DFT results

crystal & symmetry & case & functional & remark & result \\
\hline
(010) monoclinic InGa3P2As2 surface & Cm & 10.0 Å slab & DFT-PBEsol & - & ionization energy 5.09 eV \\
TiGe2O6 & C222 & - & DFT-PBEsol & doubtful: the cell and its end members may not have kept one structure & mixing energy relative to TiO2 and GeO2 in the P6222 structure -19.17 meV/atom \\
Sr2Pd4In3Ga & P-4m2 & K substituting for Sr, 1 in 8 & DFT-PBEsol & - & D(E) averaged from about 0.4 eV below to about 0.4 eV above E_F 0.489 states/eV per atom \\
(100) orthorhombic BaZn2Al5 surface & Immm & 4.2 Å slab & DFT-HSE06 & doubtful: it includes the strain energy of another functional's geometry & surface formation energy 0.73 J/m² \\
tetragonal La2Ag4InGa3 & P-4m2 & point defect Vac_{La}^{0}, 30-atom supercell, referenced to the pure elements & DFT-HSE06 & doubtful: it includes the strain energy of another functional's geometry & ΔE_f 3.92 eV \\
YbZnSn & P63mc & - & optB86b-vdW & doubtful & D(E) averaged from about 0.2 eV below to about 0.2 eV above E_F 0.136 states/eV per atom \\
(001) cubic Mo3Pd2N surface & P4_132 & 10.2 Å slab & DFT-r2SCAN & - & workfunction 4.31 eV \\
tetragonal Ba8Mg & I4/mmm & - & PET-MAD-S 1.6 (machine-learned potential) & - & elastic stiffness constant C44 9.79 GPa; polycrystalline Poisson's ratio ν (Hill average) 0.247; isotropic aggregate V_P 2.214 km/s; v_t (polycrystal) 1.284 km/s; elastic-constant Debye temperature T_D 109.8 K \\
MgTiN2 & R-3m & (11-20) surface, 10.5 Å film & DFT-PBEsol & - & surface formation energy 2.55 J/m² \\
(100) tetragonal LaTiAlGe2 surface & I-4m2 & 10.2 Å slab & DFT-r2SCAN & - & D(E) averaged from about 0.2 eV below to about 0.2 eV above E_F 0.742 states/eV per atom \\
monoclinic Sr2ScBiO6 & P2_1/c & point defect Ca_{Sc}, 1/4 substitution & r2SCAN+D3(BJ) & - & M_tot per cell 1 μ_B; maximum local spin moment 0.061 μ_B \\
(110) tetragonal Hf2PdCu surface & P4/mmm & 9.2 Å slab & DFT-r2SCAN & - & mean NN distance 2.706 Å; film thickness measured between the outermost atomic centers 7.045 Å; minimum distance between any two atoms 2.660 Å \\
In2Ga4As5Sb & Pm & neutral As-on-Ga antisite (site 2 of 4), 24-atom cell, from the pure elements & PET-OMat-S (machine-learned potential) & - & ΔE_f 1.56 eV \\
CaAuBiSe3 & P21/m & (010) surface, 4.0 Å film & DFT-r2SCAN & - & conduction band minimum below the vacuum level 3.99 eV \\
rhombohedral ScInGaAlO6 & R3 & - & DFT (LDA) & doubtful: it includes the strain energy of another functional's geometry & mixing energy relative to In2GaAlO6 and Sc2GaAlO6 in the R-3 structure 7.953 meV/atom \\
tetragonal Sc3Pd12In & P4/mmm & point defect Zn_{Pd} (site 4 of 5), doped with 4.17% zinc & DFT-r2SCAN & - & lattice parameter along the a axis 3.959 Å; unit-cell edge length c 16.07 Å; ⟨d⟩ from the doped site to its 12 NNs 2.812 Å; lattice volume change on a per-atom basis -0.176 % \\